First-principles data

Formula & Case & Theory & Remark & Surface energy [J/m²] \\
\hline
(100) surface of rutile (P42/mnm) TiO2 & with water at a chemical potential of -1.0 eV from a free molecule's energy at 0 K, lowest termination found & r2SCAN+rVV10 & this method missed its lab check & 0.94 \\
the (001) surface of non-polar orthorhombic (Pbcn) ZrO2 & with water at a chemical potential of -1.5 eV from a free molecule's energy at 0 K, lowest termination found & r2SCAN+rVV10 & this method missed its lab check; the Pbcn crystal isn't quite a minimum & 1.49 \\
the (101) surface of non-polar orthorhombic (Pbcn) HfO2 & with water at a chemical potential of -1.5 eV from a free molecule's energy at 0 K, lowest termination found & r2SCAN+rVV10 & this method missed its lab check & 1.70 \\
the (111) surface of non-polar orthorhombic (Pbcn) Hf0.5Zr0.5O2 & with water at a chemical potential of -1.0 eV from a free molecule's energy at 0 K, lowest termination found & r2SCAN+rVV10 & this method missed its lab check & 1.01 \\
the (210) surface of rock salt (Fm-3m) MgO & bare, lowest termination found & r2SCAN+rVV10 & not checked against measurements & 2.06 \\